Calculated properties

crystal & symmetry & case & functional & result \\
\hline
orthorhombic OsB2 & Pmmn & +2% biaxial strain in the (001) plane, other dimensions held & DFT-HSE06 & density of states within about 0.2 eV of the Fermi level 0.133 states/eV per atom; energy relative to the unstrained cell 17.07 meV/atom; mean in-plane stress, positive in tension 14.41 GPa \\
CaPbO2S & P4mm & - & AM05 & density of states within about 0.2 eV of the Fermi level 0.193 states/eV per atom \\
ordered Sr$_{0.5}$Ca$_{0.5}$Ir$_2$Ge$_2$ & Cmmm & (001)-plane biaxial strain: +1% & optB88-vdW & density of states within about 0.2 eV of the Fermi level 0.281 states/eV per atom; energy relative to the unstrained cell 2.623 meV/atom; mean in-plane stress, positive in tension 2.207 GPa \\
CaLaPt$_4$ & F$\bar{4}$3m & - & r2SCAN+SOC & density of states within about 0.2 eV of the Fermi level 0.736 states/eV per atom \\
YRe2Ga2C & P4/mmm & lattice parameters set to YMn2Ga2C values & PBEsol+SOC & density of states within about 0.2 eV of the Fermi level 0.446 states/eV per atom \\
Ta$_2$MnRu & Fm$\bar{3}$m & - & HSE12 & density of states within about 0.2 eV of the Fermi level 0.305 states/eV per atom; mean Fermi velocity 6.061 10⁵ m/s; shear modulus (Hill average) 145.4 GPa; Young's modulus (Hill average) 370.2 GPa; elastic constant C11 493.0 GPa; elastic constant C12 161.7 GPa \\
Sr2Sc & R-3m & - & DFT-r2SCAN & density of states within about 0.2 eV of the Fermi level 2.238 states/eV per atom; mean Fermi velocity 1.339 10⁵ m/s; Drude plasma energy (mean over directions) 2.229 eV; Drude plasma energy (in the basal plane) 2.340 eV; Drude plasma energy (along c) 1.988 eV; resistivity times mean free path, ρλ (mean over directions) 18.62 10⁻¹⁶ Ω m² \\
WPd$_3$ & I4/mmm & cell parameters taken from NbPd$_3$ & DFT-PBEsol & density of states within about 0.2 eV of the Fermi level 0.689 states/eV per atom; mean Fermi velocity 3.749 10⁵ m/s \\
Cu$_3$BiS$_4$ & I$\bar{4}$2m & - & DFT-PBEsol & density of states within about 0.2 eV of the Fermi level 0.617 states/eV per atom \\
NbTi$_2$SiC$_4$ & P3m1 & - & OFR2 & density of states within about 0.2 eV of the Fermi level 0.313 states/eV per atom \\
Zr$_2$TiNb$_6$ & Fmmm & pressure: 9 GPa & DFT-PBEsol & density of states within about 0.2 eV of the Fermi level 1.552 states/eV per atom \\
In2Ga2TiN5 & R3m & on the lattice of In2Ga2AlN5 & rev-vdW-DF2 & density of states within about 0.2 eV of the Fermi level 0.266 states/eV per atom; spin polarisation near the Fermi level -12.61 %; largest spin moment on one atom 0.388 μB \\
Co2Fe & C2/c & - & DFT-r2SCAN & density of states within about 0.2 eV of the Fermi level 0.875 states/eV per atom; spin polarisation near the Fermi level -72.57 %; largest spin moment on one atom 2.803 μB \\
MnCo$_2$Ga$_3$ & P4/mmm & - & r2SCAN+rVV10 & density of states within about 0.2 eV of the Fermi level 0.388 states/eV per atom; spin polarisation near the Fermi level -22.29 %; largest spin moment on one atom 3.275 μB \\
L12 titanium trialuminide & Pm$\bar{3}$m & (001)-plane biaxial strain: +1% & WC & density of states within about 0.2 eV of the Fermi level 0.602 states/eV per atom; mean Fermi velocity 5.118 10⁵ m/s; energy relative to the unstrained cell 1.828 meV/atom; mean in-plane stress, positive in tension 2.132 GPa \\
Nb$_3$Ir & Pm$\bar{3}$n & +1% biaxial (001) strain at constant perpendicular cell length & DFT-r2SCAN & density of states within about 0.2 eV of the Fermi level 0.558 states/eV per atom; energy relative to the unstrained cell 5.986 meV/atom; mean in-plane stress, positive in tension 5.477 GPa \\
Ti4W & I4/m & - & DFT-HSE06 & density of states within about 0.2 eV of the Fermi level 1.115 states/eV per atom \\
CoPtW2P4 & P-3m1 & - & rev-vdW-DF2 & density of states within about 0.2 eV of the Fermi level 0.323 states/eV per atom \\
WSiC$_2$ & Pmc2$_1$ & - & DFT-HSE06 & density of states within about 0.2 eV of the Fermi level 0.221 states/eV per atom \\
F$_6$NaRh & R$\bar{3}$ & - & MS0 & density of states within about 0.2 eV of the Fermi level 0.630 states/eV per atom; spin polarisation near the Fermi level -100 %; largest spin moment on one atom 1.199 μB \\
SrPtMg$_2$Si & I4mm & - & HISS & density of states within about 0.2 eV of the Fermi level 0.278 states/eV per atom \\
SrCr$_2$C$_2$ & I4/mmm & (001)-plane biaxial strain: -0.5% & DFT-HSE06 & density of states within about 0.2 eV of the Fermi level 0.228 states/eV per atom; spin polarisation near the Fermi level 0.27 %; largest spin moment on one atom 2.268 μB; energy relative to the unstrained cell 0.668 meV/atom; mean in-plane stress, positive in tension -1.460 GPa \\
TaW$_3$Mo$_4$ & Pmmm & - & LDA (VWN) & density of states within about 0.2 eV of the Fermi level 0.543 states/eV per atom \\
Fe$_8$Ga & I4/mmm & - & r2SCAN+rVV10 & density of states within about 0.2 eV of the Fermi level 0.558 states/eV per atom; spin polarisation near the Fermi level -40.04 %; largest spin moment on one atom 2.756 μB \\
MgLaNi$_2$Sb$_2$ & P$\bar{3}$m1 & cell parameters taken from MgLaNi$_2$As$_2$ & DFT-HSE06 & density of states within about 0.2 eV of the Fermi level 0.355 states/eV per atom \\
LiAs$_3$ & C2/m & - & rMGGAC & density of states within about 0.2 eV of the Fermi level 0.304 states/eV per atom; mean Fermi velocity 7.887 10⁵ m/s \\
Cu$_5$In & C2/m & (001)-plane biaxial strain: -3% & DFT-HSE06 & density of states within about 0.2 eV of the Fermi level 0.232 states/eV per atom; energy relative to the unstrained cell 17.79 meV/atom; mean in-plane stress, positive in tension -7.651 GPa \\
L21 TiNi$_2$In & - & - & DFT-PBEsol & density of states within about 0.2 eV of the Fermi level 0.866 states/eV per atom; mean Fermi velocity 2.782 10⁵ m/s \\
VNi2 & Cmcm & - & DFT-HSE06 & density of states within about 0.2 eV of the Fermi level 0.346 states/eV per atom; spin polarisation near the Fermi level -5.99 %; largest spin moment on one atom 0.598 μB \\
SrPt$_2$Zn$_3$ & P6/mmm & shear strain of +1.12% between the [11$\bar{2}$0] and [1$\bar{1}$00] directions & rev-vdW-DF2 & density of states within about 0.2 eV of the Fermi level 0.352 states/eV per atom \\
Zr3NbN4 & Pm-3m & on the lattice of Ti3NbN4 & vdW-DF-cx & density of states within about 0.2 eV of the Fermi level 0.322 states/eV per atom \\
YNi$_2$Al & P4/mmm & - & HSEsol+SOC & density of states within about 0.2 eV of the Fermi level 0.421 states/eV per atom; mean Fermi velocity 6.064 10⁵ m/s \\